Sn2PbSi [Pmm2] was studied in PBE+D3, where its calculated band gap equals 0.00 eV.
Within mBJ, cubic CsPbF3 (-1.5% (001) biaxial strain) is found to have a calculated band gap of 3.69 eV.
NaBr2F [P4/mmm, tetragonal] was studied in WC, where its calculated band gap equals 0.31 eV.
Within DFT (LDA), Zr3Ge3N8 [C2, monoclinic] ((100)-plane biaxial strain: +1%, cell clamped out of plane) is found to have a calculated band gap of 1.54 eV.
Within DFT (PBEsol), brunogeierite (GeFe2O4) (+1.2% (110) biaxial strain) is found to have a calculated band gap of 0.00 eV. In the lab, unstrained GeFe2O4 (spinel, Fd-3m) shows an optical gap of 2.3 eV (single crystal, approximate, optical absorption edge).
Within hybrid DFT (HSE06), a 2D sheet of MoTe2 (under an in-plane biaxial strain of +0.5%) is found to have a calculated band gap of 1.69 eV.
Li4Cd2SnGeS8 [Pm, monoclinic] (external pressure of 0.5 GPa) was studied in DFT (PBEsol), where its calculated band gap equals 2.09 eV.
Within DFT (r2SCAN), ThMoB4 [Cmmm, orthorhombic] is found to have a calculated band gap of 0.00 eV.
face-centered cubic Co (+1% (110) biaxial strain) was studied in DFT (r2SCAN), where its calculated band gap equals 0.00 eV. When unstrained Co (A1, Fm-3m) is measured, the band gap is 0 eV (metallic, no gap).
Within DFT (PBE), SnSi3O8 [Cmmm, orthorhombic] is found to have a calculated band gap of 3.40 eV.
In3Ga2AlN6 [Cm, monoclinic] was studied in DFT (LDA), where its calculated band gap equals 0.55 eV.
Zr2S3Se [P3m1] was studied in GW (G₀W₀@LDA), where its calculated band gap equals 0.85 eV.